{"formula": "orthorhombic AsCuGeSe", "sg": "Pmn21, orthorhombic", "xc": "HSE06", "computed E_g (direct) [eV]": 0.09, "computed band gap with SOC [eV]": 0.00, "ρ [g/cc]": 5.49, "decomposition energy (negative if stable) [meV/atom]": 9}
{"formula": "tetragonal Ga2SiTe", "sg": "I-42d, tetragonal", "xc": "Boltzmann equation in the hybrid HSE06", "coherence (tunnelling) conductivity normalised to total κ_L at 300 K (HSE06 + BTE) [%]": 1.03, "anisotropy factor κ_lat(max)/κ_lat(min) at T = 300 K from the BTE with the HSE06 hybrid functional": 1.15, "smallest principal value of the HSE06 BTE lattice thermal conductivity tensor at 300 K [W m-1 K-1]": 10.17, "average frequency-normalised phonon broadening at 300 K at the HSE06 level [%]": 0.6, "average κ_L at 300 K (HSE06, BTE) [W m-1 K-1]": 11.18}
{"formula": "BaNdGaO4", "sg": "P212121", "xc": "r2SCAN+rVV10", "E_form [eV atom⁻¹]": -3.0}
{"formula": "SnAs4O12", "sg": "Pbcn", "xc": "r2SCAN", "bulk modulus B_0 [GPa]": 51}
{"formula": "tetragonal ordered ZnTe0.8Se0.2", "sg": "I-4, tetragonal", "xc": "r2SCAN", "bulk modulus B_0 [GPa]": 52}
{"formula": "orthorhombic AuRbS2Zn", "sg": "Cccm, orthorhombic", "xc": "HSE06", "computed band-gap energy [eV]": 2.8}
{"formula": "CrO4V-III", "xc": "r2SCAN+U", "min. optical phonon freq. [cm^-1]": 168}
{"formula": "monoclinic BiCaO3", "sg": "P21/c, monoclinic", "xc": "HSE06", "computed band-gap energy [eV]": 1.6}
{"formula": "monoclinic O2SnZn", "sg": "C2/m, monoclinic", "xc": "r2SCAN", "net magnetic moment μ [μB per atom]": 0.0}
{"formula": "rhombohedral Gd3Pd4(11-20) surface", "sg": "R-3, rhombohedral", "xc": "r2SCAN", "work function φ [eV]": 3.8}
{"formula": "Hg2GeSe4", "sg": "I-4", "case": "(103) surface", "xc": "r2SCAN+rVV10", "surface energy per unit area [J m-2]": 0.5}
{"formula": "V5Cr", "sg": "Cmmm", "xc": "r2SCAN", "intermediate principal plasma energy normalized to the largest": 0.85, "α_sol (flat surface) [%]": 37, "luminous transmittance in daylight (10 nm film) [%]": 18, "−ε′/ε″ (633 nm)": 0.00, "optical reflectance for 633 nm light [%]": 53, "reflectance difference between polarizations at 633 nm [points]": 3}
{"formula": "orthorhombic AsCuNa2", "sg": "Cmcm, orthorhombic", "xc": "DD-r2SCANH with spin-orbit coupling", "minimum direct energy gap less the fundamental gap with the dielectric-dependent hybrid DD-r²SCANH [eV]": 0.12}
{"formula": "monoclinic La2MgO6Ti(11-3) surface", "sg": "P21/c, monoclinic", "xc": "r2SCAN", "remark": "perhaps lowered by a distortion", "surface energy per unit area [J m-2]": 1.2}
{"formula": "cubic AlHoO3", "sg": "Pm-3m, cubic", "xc": "HSE06", "remark": "4f levels left out", "computed band-gap energy [eV]": 4.5}
{"formula": "tetragonal Al6HfMo", "sg": "P4/mmm, tetragonal", "xc": "r2SCAN", "ρ [g/cc]": 5.73, "decomposition energy (negative if stable) [meV/atom]": 18, "cohesion energy [eV atom⁻¹]": 4.57, "Fermi-level density of states [per eV per atom]": 0.30}